Ba4CeV3O12 in Im-3m, cubic by r2SCAN+U => volume 13 Å³/atom
SrAg2InSe4 in I-42m, tetragonal by r2SCAN+rVV10 => nearest neighbours (In–Se) 2.60 Å, nearest neighbours (Ag–Se) 2.63 Å, nearest neighbours (Sr–Se) 3.17 Å
TaNi6Ga in P4/mmm, tetragonal by r2SCAN meta-GGA => bulk modulus 222 GPa
Na3Mn2Te4 in C2/c, monoclinic by r2SCAN+rVV10 => calculated band gap 0.0 eV
ZrPd2Au in Pmmn, orthorhombic by r2SCAN meta-GGA => absorption of a small sphere in water (400 to 700 nm) 11 μm²/μm³, absorption of a small sphere in water (700 to 1350 nm) 6.2 μm²/μm³
SrCu2ZnGa in Imm2, orthorhombic by r2SCAN meta-GGA => states at the Fermi level per eV per atom of its element (Sr 4d) 0.46, states at the Fermi level per eV per atom of its element (Cu 3d) 0.099, states at the Fermi level per eV per atom of its element (Zn 3d) 0.010, states at the Fermi level per eV per atom of its element (Ga 4s) 0.044, states at the Fermi level per eV per atom of its element (Ga 4p) 0.77
ZnPu2F8 in C2/m, monoclinic by r2SCAN meta-GGA => electron mass (along c) 14 m_e
C10H7Br5O in P-1, triclinic by r2SCAN+rVV10 => mean Bader charge (C) 0.10 e, mean Bader charge (H) 0.07 e, mean Bader charge (O) -1.16 e, mean Bader charge (Br) -0.07 e
Rb2RhF6 in P-3m1 by r2SCAN meta-GGA => volume 16 Å³/atom
CsLa2CuTeS3 in Cmcm, orthorhombic by r2SCAN meta-GGA => r2SCAN gap without the coupling 1.55 eV
Li3PdIn2O6 in C2/m, monoclinic by r2SCAN meta-GGA => mean electron effective mass 2.20 m_e
Ba2PdGa2 in C2/m by r2SCAN meta-GGA => mean Bader basin volume (Ba) 30.5 Å³, mean Bader basin volume (Pd) 27.0 Å³, mean Bader basin volume (Ga) 29.3 Å³